Computed values

At the r2SCAN+rVV10 level, the P(100) surface (space group C2/m) shows a γ_surf of 0.1 J/m2.
According to r²SCAN, the DyIr2Si2(001) surface (space group I4/mmm) has a γ_surf of 1.7 J/m2.
At the r2SCAN+rVV10 level, the (111) surface of Ru2NbAl (space group Fm-3m) shows a γ_surf of 3.6 J/m2.
At the r²SCAN level, the Cs2Ga2Sb2O7(0001) surface (space group P-3m1) shows a γ_surf of 0.1 J/m2.
At the r²SCAN level, the ZrCu2Zn(211) surface (space group Fm-3m) shows a γ_surf of 1.9 J/m2.
At the r²SCAN level, the MnFeGa2(100) surface (space group I4/mmm) shows a γ_surf of 1.4 J/m2.
According to r²SCAN, the (11-1) surface of Ca5Ge2N6 (space group C2/c) has a γ_surf of 1.1 J/m2.
At the r²SCAN level, the ordered Cu2ZnGe0.875Si0.125S4(110) surface (space group P-42m) (remark: may be polar) shows a γ_surf of 0.6 J/m2.
According to r²SCAN, the Ti4Zn3Ga(112) surface (space group Pmmm) has a γ_surf of 1.9 J/m2.
According to r²SCAN, the Ta4GeB(001) surface (space group P4/mcc) has a γ_surf of 2.7 J/m2.
According to r²SCAN, the Al32Sb16P15N(211) surface (space group I-4) has a γ_surf of 0.9 J/m2.
According to r²SCAN, the TmAgPb(10-10) surface (space group P-62m) has a γ_surf of 1.1 J/m2.
According to r2SCAN+rVV10, the RuSi2(110) surface (space group Cmce) has a γ_surf of 1.9 J/m2.
According to r²SCAN, the CrB-type HfPt(111) surface has a γ_surf of 1.7 J/m2.
At the r2SCAN+rVV10 level, the vacancy-ordered double perovskite Rb2PdBr6(111) surface shows a γ_surf of 0.2 J/m2.
According to r²SCAN, the KRhCd3(101) surface (space group Imma) (remark: perhaps lowered by a distortion) has a γ_surf of 0.6 J/m2.
According to r²SCAN, the (211) surface of Mg16CdAl12 (space group I-43m) has a γ_surf of 0.8 J/m2.
According to r²SCAN, the (11-2) surface of Cu7Au3 (space group C2/m) has a γ_surf of 1.3 J/m2.
At the r²SCAN level, the (010) surface of Cs3AuSn4 (space group Pmmn) shows a γ_surf of 0.2 J/m2.
According to r²SCAN, the Zr2Fe3Al(0001) surface (space group P63/mmc) has a γ_surf of 2.2 J/m2.
According to r²SCAN, the CeB12(311) surface (space group Fm-3m) has a γ_surf of 2.8 J/m2.
At the r²SCAN level, the Sr2Ni9Ga(110) surface (space group Cmmm) shows a γ_surf of 1.4 J/m2.
According to r2SCAN+rVV10, the (100) surface of Cs2Si2Se5 (space group C2/c) has a γ_surf of 0.2 J/m2.
According to r²SCAN, the Mo8Ga41(02-21) surface (space group R-3) has a γ_surf of 1.0 J/m2.
At the PBEsol level, the Ti2CuGa(212) surface (space group P4/mmm) shows a γ_surf of 2.1 J/m2.
At the r²SCAN level, the CaSc2O4(130) surface (space group Cmcm) shows a γ_surf of 1.1 J/m2.
At the r2SCAN+rVV10 level, the (111) surface of NbGaGe (space group Fdd2) shows a γ_surf of 1.9 J/m2.
At the r²SCAN level, the (310) surface of Zr4TaN4 (space group I4/m) shows a γ_surf of 1.7 J/m2.
At the r2SCAN+rVV10 level, the kesterite Cu2ZnGeSe4(123) surface (remark: may be polar) shows a γ_surf of 0.7 J/m2.
At the r2SCAN+rVV10 level, the (100) surface of La12Sn5S28 (space group P1) shows a γ_surf of 0.7 J/m2.
At the r²SCAN level, the Tl8Ti8W7SeO40F8(100) surface (space group C2) shows a γ_surf of 0.7 J/m2.
According to r2SCAN+rVV10, the RuSb(011) surface (space group Pnma) has a γ_surf of 1.6 J/m2.